When an anatase-type TiO2–HfO2 superlattice with (001) stacking (repeat unit of 2 then 1 cation planes, zero applied stress, space group C2/c, ideal anatase parent-cell axes, a ≤ b) is calculated with r2SCAN+rVV10 (remark: not checked against measurements), the length of lattice vector a is 3.863 angstrom, the b-axis lattice constant is 3.863 angstrom, the c-axis length is 9.821 angstrom, the cell volume per formula unit is 36.64 Å³ and the largest cell-angle deviation Δθ_max from 90° is 0.2 deg.
When Ga at the Si site near the Si3N4-on-GaN polar-face interfaces (5.0 Å into the amorphous Si3N4 from interface 2, the N face, (000-1), of GaN against Si3N4, at a site bonded to 4 N) is calculated with TASK (remark: one site in one model; the same calculation in HSE06 missed its lab check), the Et − Ev (0/-1), GaN is 1.78 eV.
When gaseous TaO(OH)3 (name: trihydroxooxotantalum) is calculated with G0W0@ωB97X-D3(BJ)//ωB97X-D3(BJ) (remark: not checked against measurements), the binding energy of occupied level 1 counted down from the HOMO, degenerate levels counted once is 11.9 eV, the binding energy of occupied level 2 counted down from the HOMO, degenerate levels counted once is 12.0 eV, the binding energy of occupied level 3 counted down from the HOMO, degenerate levels counted once is 12.4 eV, the binding energy of occupied level 4 counted down from the HOMO, degenerate levels counted once is 13.7 eV, the binding energy of occupied level 5 counted down from the HOMO, degenerate levels counted once is 17.5 eV and the binding energy of occupied level 6 counted down from the HOMO, degenerate levels counted once is 26.6 eV.
We ran HSE06//r2SCAN+rVV10 on initially bare GaAs(110), after adsorbing 11.8 Br per nm² (1.35 nm² cell) (remark: a rebuilt layer, which a real surface needn't reach; r2SCAN+rVV10 missed its lab check on level shifts) and found that its valence band edge of the top half of the slab, referenced to the vacuum level is -6.63 eV and its CBM of the slab's upper half vs. vacuum is -4.28 eV.
We ran PBEsol ΔSCF on r2SCAN+rVV10 geometries on an O atom (in C2H7O3Sn; bonded to C and Sn, and to Zn of the surface) of the adsorbed product of the step O-Sn(OMe)3* + H2O → O-Sn(OH)(OMe)2* + MeOH (earlier: Sn(OMe)4 monomer binds at O-H and loses OMe as MeOH) on hydroxyl-terminated wurtzite ZnO(0001) with bridging OH at a surface density of 5.6 nm⁻² (coverage 0.92 × 10¹⁴ cm⁻²) (remark: its lab check passed, but had no case like this; the slab has an unscreened polarization field; the slab's own field lowers the top's lines by roughly 0.2 eV against the substrate's; the product may have lower forms) and found that its O 1s BE (vs. E_vac of the adsorbate-free surface, one-point calibration to experiment) is 534.96 eV and its O 1s core-level shift with respect to the substrate line is 1.44 eV.
When the reaction Al(N(CH3)2)(Me-amd)* → Al(N(CH3)2)* + Me-amd* on Al-terminated NiAl(100) (Me-amd: N,N'-dimethylacetamidinate) is calculated with harmonic transition-state theory on r2SCAN+rVV10//rev-vdW-DF2 (remark: the same calculation in rev-vdW-DF2 missed its lab check on barriers), the log10(k1/s⁻¹), forward step, T = 200 °C is 6.2, the log10(k1/s⁻¹), forward step, T = 300 °C is 7.8, the log10(k1/s⁻¹), forward step, T = 400 °C is 8.9 and the log10 of the reverse rate coefficient in s⁻¹ per surface site at 300 °C, for unit coverages of the reacting species is 6.1.
We ran rev-vdW-DF2 on the band of the symmetric N-C stretch of CH2 bonded to C and N (mixed with the Si-N stretch of N bonded to two C and Si; C-C stretch of CH3 bonded to C; one mode per cell) at the reacting site after the step O-H* + SiMe3(NEt2) → O-SiMe2(NEt2)* + CH4 on SiO2(101) (α-cristobalite, 4.9 single silanols/nm²) (1.6 nm² surface cell) (remark: the product may have lower forms) and found that its average interatomic distance in the bonds that stretch is 1.490 angstrom.
When the bound vacancy–sulfur pair in W (Pm-3n) (energetically favoured W site, S bonded to 8 W, with vacancy creation, S2 gas as S source) is calculated with r2SCAN+rVV10 on rescaled r2SCAN geometries (remark: not checked against measurements), the solution energy E_sol excluding zero-point energy is 1.36 eV and the impurity solution energy after r2SCAN zero-point correction is 1.39 eV.
When a wurtzite Al0.67Sc0.33N(0001) film sandwiched between two Mo(110) electrodes under short-circuit boundary conditions (8 cation planes thick, ordered alloy with zigzag chains of the rarer cation, bcc Mo strained to fit the film, single domain, with Mg in place of all the outermost cations at its top interface, polarized away from the top interface) is calculated with LDA on r2SCAN+rVV10 geometries (remark: the same calculation in HSE06 missed its lab check), the electron Schottky barrier height with polarization pointing away from the interface is 1.29 eV, the φBn at the interface where P points from the film into the electrode is 1.00 eV, the hole injection barrier at the electrode from which the polarization points away is 1.36 eV and the p-type SBH (polarization into the interface) is 1.66 eV.
When an N vacancy with added F near the interface of pseudomorphic Al0.25Ga0.75N on GaN(0001) (1.6 Å into the Al0.25Ga0.75N from interface 2, the N face, (000-1), of GaN against Al0.25Ga0.75N) is calculated with DFT-r2SCAN (remark: one site in one model; not checked against measurements), the passivation energy referenced to molecular F2 (negative = exothermic, EF at mid-gap of GaN) is -4.68 eV and the passivation reaction energy (negative if exothermic) from HF, releasing 1/2 H2, Fermi level at mid-gap of GaN is -1.86 eV.
When zirconium-site nickel in monoclinic ZrO2 (total spin moment of 1 μB in the -1 charge state and 2 μB in the -2 charge state) is calculated with DFT-r2SCAN (remark: such energies were too low in their lab check), the Eem for electron capture at q = -1 (vertical, if radiative) is 1.90 eV and the vertical optical transition energy for electron ionization at q = -2 is 3.89 eV.
We ran RPBE//r2SCAN+rVV10 on (211)-oriented molybdenum with a clean surface (0.97 nm² supercell) (remark: r2SCAN+rVV10's magnetism here may be an artefact) and found that its surface work function is 3.93 eV.